Calculated properties

Task: estimate the HSE06 result for the (100) surface of K3InBr4 (space group I4/mmm) (9.8 Å film).
Answer: electron affinity 1.68 eV

Q: What does r²SCAN give for the (010) surface of Mg2ZnO3 (space group Cmmm) (12.7 Å film)?
A: The electron affinity is 2.36 eV.